With r2SCAN, we obtain for hexagonal SiC (4H, P6₃mc) with 1.0×10²¹ N atoms/cm³ occupying 2.08% of the Si positions (periodic array of neutral dopants, site beside 4 C (hexagonal), at the undoped r2SCAN lattice, third-lowest competing form, moved to the site beside 4 C (quasi-cubic), site symmetry 3m) (remark: not checked against measurements) an energy above the ground-state defect configuration with 3m site symmetry of 0.43 eV, an average bond length around N of 1.772 Å, a shortest distance from N to an atom in its first coordination shell of 1.719 Å, a longest N nearest-neighbor bond length of 1.789 Å, a distance of N from the ideal lattice position of 0.03 Å and a supercell magnetic moment per dopant atom of 0.93 μB.

With r2SCAN, we obtain for hexagonal SiC (4H, P6₃mc) with 1.3×10²¹ Ga atoms/cm³ occupying 2.78% of the Si positions (periodic array of neutral dopants, site beside 4 C (hexagonal), at the undoped r2SCAN lattice, a competing form, moved to the site beside 4 C (quasi-cubic), site symmetry 3m) (remark: not checked against measurements) an energy above the ground-state defect configuration with 3m site symmetry of 0.05 eV, an average bond length around Ga of 1.996 Å, a shortest distance from Ga to an atom in its first coordination shell of 1.980 Å, a longest Ga nearest-neighbor bond length of 2.001 Å and a distance of Ga from the ideal lattice position of 0.02 Å.

With r2SCAN, we obtain for InGaZnO4 (space group R3m) with 6.25% W substitution on the In sublattice (7.7×10²⁰ cm⁻³) (crystal with Ga and Zn in separate layers, periodic array of neutral dopants, at the undoped r2SCAN lattice, a competing form, site symmetry 3m) (remark: not checked against measurements) an energy above the ground-state defect configuration with 3m site symmetry of 0.79 eV, an average bond length around W of 2.025 Å, a shortest distance from W to an atom in its first coordination shell of 2.012 Å, a longest W nearest-neighbor bond length of 2.037 Å and a distance of W from the ideal lattice position of 0.05 Å.

With r2SCAN, we obtain for 4H-SiC (P63mc) with P on 6.25% of the C sites (3.0×10²¹ cm⁻³) (periodic array of neutral dopants, site beside 4 Si (hexagonal), at the undoped r2SCAN lattice, a competing form, moved to the site beside 4 Si (quasi-cubic), site symmetry 3m) (remark: not checked against measurements) an energy above the ground-state defect configuration with 3m site symmetry of 0.07 eV, an average bond length around P of 2.145 Å and a distance of P from the ideal lattice position of 0.02 Å.